compound, space group, case, theory, remark, result
La2BiTe, Pmmm, -, HSE06, -, average DOS within approximately ±0.4 eV of the Fermi level 0.411 states/eV per atom
TlRuCrO6, P312, -, PBEsol, -, average DOS within approximately ±0.4 eV of the Fermi level 0.666 states/eV per atom; spin polarization around the Fermi energy 14.87 %; largest on-site spin moment 1.610 Bohr magnetons
Rh4NiAgAl6, C2/m, -, PBEsol, -, average DOS within approximately ±0.4 eV of the Fermi level 0.397 states/eV per atom; Hill-averaged shear modulus GH 59.26 GPa; E_VRH 160.5 GPa; Poisson's ratio (Voigt–Reuss–Hill average) 0.354; polycrystalline longitudinal sound velocity 5.857 km s⁻¹; polycrystalline transverse sound velocity 2.783 km s⁻¹
La3Ni2N6, I4/mmm, P = 1.5 GPa, r2SCAN, "doubtful: the average over energy may be far from the value at the Fermi level itself, and can even change the other way", average DOS within approximately ±0.4 eV of the Fermi level 0.537 states/eV per atom
CrAu2, Pnma, at 3 GPa, HSE06, -, average DOS within approximately ±0.4 eV of the Fermi level 0.341 states/eV per atom; largest on-site spin moment 4.073 Bohr magnetons
Na2AgAuTe2, Amm2, -, r2SCAN, -, average DOS within approximately ±0.4 eV of the Fermi level 0.041 states/eV per atom; energy relative to the P-6m2 ordering 3.662 meV/atom
MgFeIr, Imma, ↑↓↑↓ spin order, PBEsol, -, average DOS within approximately ±0.4 eV of the Fermi level 1.007 states/eV per atom; largest on-site spin moment 2.213 Bohr magnetons; energy relative to the FM-initialized state 50.62 meV per Fe atom
CoAl2SO8, Cmmm, -, PBEsol, -, average DOS within approximately ±0.4 eV of the Fermi level 0.247 states/eV per atom; spin polarization around the Fermi energy -57.57 %; largest on-site spin moment 0.651 Bohr magnetons
CrPt2Al4, R-3m, -, vdW-DF2, -, average DOS within approximately ±0.4 eV of the Fermi level 0.219 states/eV per atom; largest on-site spin moment 2.805 Bohr magnetons
Ti2Se3Te, P-6m2, -2.4% uniaxial strain along [0001], HSE06+D3(BJ), -, average DOS within approximately ±0.4 eV of the Fermi level 0.276 states/eV per atom
MnPt15, Pm-3m, -, r2SCAN, -, average DOS within approximately ±0.4 eV of the Fermi level 0.900 states/eV per atom; spin polarization around the Fermi energy 4.11 %; largest on-site spin moment 4.054 Bohr magnetons
TaPb2, Fddd, uniaxial strain ∥ [010]: +1%, r2SCAN, -, "average DOS within approximately ±0.4 eV of the Fermi level 0.514 states/eV per atom; strain-induced change in total energy 1.019 meV/atom; uniaxial stress (+ tensile, − compressive) 1.216 GPa"
VCo4Ga3, Cmcm, -, r2SCAN, -, average DOS within approximately ±0.4 eV of the Fermi level 0.485 states/eV per atom; spin polarization around the Fermi energy 42.83 %; largest on-site spin moment 0.771 Bohr magnetons; energy relative to the I4/mmm ordering 23.77 meV/atom
MgScTi4Co6, I4/mmm, -, r2SCAN, -, average DOS within approximately ±0.4 eV of the Fermi level 0.377 states/eV per atom; spin polarization around the Fermi energy 70.36 %; largest on-site spin moment 1.143 Bohr magnetons
Sr3MnN3, P63/m, spin-paired calculation, r2SCAN, -, average DOS within approximately ±0.4 eV of the Fermi level 0.693 states/eV per atom
Ta3AgAu, Fmm2, ordered Fmm2 structure, PBEsol, -, average DOS within approximately ±0.4 eV of the Fermi level 0.584 states/eV per atom; energy relative to the I4mm ordering -1.542 meV/atom
Ni5B2, Cmmm, spin-paired calculation, SCAN, -, average DOS within approximately ±0.4 eV of the Fermi level 0.904 states/eV per atom
Fe3Mn2Pt4Cu3, P2/m, -, HSE06, -, average DOS within approximately ±0.4 eV of the Fermi level 0.300 states/eV per atom; spin polarization around the Fermi energy -31.58 %; largest on-site spin moment 4.153 Bohr magnetons
C8H8O2Te2, P-1, +0.5% biaxial strain in the (001) plane, rVV10, -, average DOS within approximately ±0.4 eV of the Fermi level 0.098 states/eV per atom; strain-induced change in total energy 0.043 meV/atom; direction-averaged in-plane stress σip (positive for tension) 0.128 GPa
TiTa2NbS8, P2/m, -, r2SCAN+D3(BJ), -, average DOS within approximately ±0.4 eV of the Fermi level 0.471 states/eV per atom
PtSi, Pnma, on the lattice of PuSi, PBEsol+SOC, -, average DOS within approximately ±0.4 eV of the Fermi level 0.460 states/eV per atom
TaS3, P21/m, -, HSE06+D3(BJ), doubtful, average DOS within approximately ±0.4 eV of the Fermi level 0.193 states/eV per atom
Y6As2SbBi3, C2/m, -, SCAN, -, average DOS within approximately ±0.4 eV of the Fermi level 0.143 states/eV per atom
Pd15AgSn4, P4/mmm, -, LDA, -, average DOS within approximately ±0.4 eV of the Fermi level 0.624 states/eV per atom